First-principles data

1. plasma-free ALD of Mo metal on Mo(110) by successive pulses of MoOCl3, O2 and CH3OH, doses: 10 Pa for 2 s then 100 Pa for 10 s then 100 Pa for 10 s, with 5 s purges: a mean-field microkinetic model on optB88-vdW//rev-vdW-DF2 (worse than guessing on published processes) (remark: this model missed its lab check; saturation is unsure, as dense layers rebuild the surface; no growth of Mo, with solid MoO2 favoured; that may be false, as this functional puts deposition too far uphill; the outcome rests on a by-product's vapour pressure, which is very unsure) net Mo gain per ALD cycle at a substrate temperature of 100 °C 0.00 atoms/nm²
2. a-InGaZnO4 model prepared by cooling at 3 K/ps, In atom (bonded to 5 O at 2.02 to 2.18 Å), melt-quench model no. 8, without defects: r²SCAN with semicore states (remark: such values missed their lab check, which had only other elements; a learned potential made the glass) ¹¹⁵In C_Q 383 MHz
3. the gas-phase dissociation Pt(CO)2(NH3)⁺ → Pt(CO)(NH3)⁺ + CO: ωB97M-V//ωB97X-D3(BJ) (remark: not checked against measurements) dissociation energy D_0 0.87 eV
4. gaseous TeOCl, name: chlorooxotellurium: binary-encounter-Bethe (BEB) theory on Hartree-Fock orbitals with an ωB97M-V threshold (remark: not checked against measurements) ionization rate constant K_iz for Maxwellian electrons at T_e = 2 eV 2.4e-16 m³/s, ionization rate constant K_iz for Maxwellian electrons at T_e = 3 eV 1.9e-15 m³/s, ionization rate constant K_iz for Maxwellian electrons at T_e = 5 eV 1.2e-14 m³/s, ionization rate constant K_iz for Maxwellian electrons at T_e = 10 eV 6.1e-14 m³/s
5. rutile TiO2, (111) film strained 25% of the way to the lattice of WO2, space group C2/c, the ideal rutile cell's axes a ≤ b, single domain at 0 K and fixed strain: DFT-LDA (remark: the same calculation in r2SCAN+rVV10 missed its lab check; undoped rutile TiO2 comes out much too soft) static relative permittivity ε_r (lowest principal value) 130, median eigenvalue of the static permittivity tensor ε_s 167, largest eigenvalue of the static dielectric tensor 342
6. one Co atom on a free-standing octahedral (1T) TiS2 monolayer missing one S atom from its upper face: RPBE on r²SCAN+rVV10 geometries (remark: the same calculation in r2SCAN+rVV10 missed its lab check) adsorption energy at the most stable site, relative to the isolated atom (positive = bound) 3.91 eV, saddle-point energy for permeation relative to the free atom -1.79 eV, energy relative to an adatom on the pristine sheet at its deepest site -0.19 eV, energy of the penetration transition state referenced to the adatom on the pristine sheet 1.93 eV
7. diamond-cubic Ge in Fd-3m, N on Ge's site next to interstitial O, at the measured lattice, charge -1, atom: Ge with 1 O at 1.77 Å, 1 N at 1.90 Å and 2 Ge at 2.44 to 2.53 Å, 1.8 Å from the defect: r²SCAN ΔSCF (remark: such values missed their lab check; one k-point can split like atoms by about 0.3 eV; it made Ge-O's shifts about four times too small) change in germanium 2p binding energy from its perfect-crystal value 0.47 eV
8. AlCl3 on H-covered Co(0001) (θ_H = 1 ML, fcc hollows), undissociated, 1.19 molecules/nm²: rev-vdW-DF2 (remark: not checked against measurements; counts from the monomer, though the vapour can be largely dimers) E_ads (negative for stable adsorption) -0.50 eV
9. Si(111) whose top-layer Si atoms each carry one F, etch step (*Si)3Si• + CF4(g) → (*Si)3SiF + CF3(g) (the dangling bond taking F from CF4), 1.15 nm² slab cell: r²SCAN+rVV10 (remark: not checked against measurements) E_ads of the reactant prior to reaction (more negative = stronger binding) -0.18 eV, reaction energy from the separated reactants to the separated products -0.20 eV, reaction energy to the adsorbed products, referenced to the separated reactants, excluding desorption -0.39 eV, E_des of the gaseous product 0.19 eV
10. hydroxylated α-Al2O3(0001), with 15.3 bridging OH per nm², band of the bend of OH bonded to two Al (the 2nd highest in wavenumber of 3 such; 2 modes per cell) at the reacting site before the step O-H* + MoCl5 → O-MoCl4* + HCl, 1.4 nm² cell: r²SCAN+rVV10 (remark: such values missed their lab check in r2SCAN+rVV10; less sure, as it couples to atoms that were held) intensity-weighted band centre (harmonic) 802 cm^-1, harmonic wavenumber after deuteration (H → D) 642 cm^-1
11. splitting of surface-bound SiOC(CH3)(CHC(CH3)(O)) into surface-bound acac and one Si adatom on the (211) face of Ir, acac: acetylacetonate: r²SCAN+rVV10//rev-vdW-DF2 (remark: the same calculation in rev-vdW-DF2 missed its lab check; a much lower path may exist; an earlier saddle may be higher; no saddle, and the path may rise further) barrier along the proposed path, relative to the adsorbed reactant 1.48 eV
12. zinc-blende GaAs in F-43m, As on Ga's site next to interstitial H, charge +1, atom: Ga with 4 As at 2.44 to 2.50 Å, 4.0 Å from the defect: r²SCAN QTAIM atomic charge of Ga in the ground state 0.66 e, change in Ga Bader charge relative to the perfect crystal -0.01 e
13. nickel monosilicide in Pnma, Au_Si: r²SCAN (remark: not checked against measurements) Au impurity formation energy, referenced to bulk Au and bulk Si 1.60 eV
14. gas-phase dissociative ionization e⁻ + HfBr(NMe2)3 → HfBr(NMe2)2⁺ + NMe2 + 2 e⁻: ωB97M-V//ωB97X-D3(BJ) (remark: not checked against measurements) thermochemical threshold at 0 K 10.21 eV
15. gold in Fm-3m, one oxygen atom captured by a single vacancy, vacancies in thermal equilibrium, H2O and H2 partial pressures of 1 bar each, neglecting compound formation: r²SCAN (remark: not checked against measurements) base-10 logarithm of the solid solubility of oxygen at 100 °C in atoms per matrix atom -48.3, base-10 logarithm of the solid solubility of oxygen at 400 °C in atoms per matrix atom -27.1, base-10 logarithm of the solid solubility of oxygen at 800 °C in atoms per matrix atom -17.1
16. beta-Ga2O3 in C2/m, interstitial O, charge -2, Cs symmetry: PBEsol at r²SCAN's lattice ⟨d(O–Ga)⟩ (defect O, 3 neighbors, 80-site cell, 1 k-point) 2.035 Å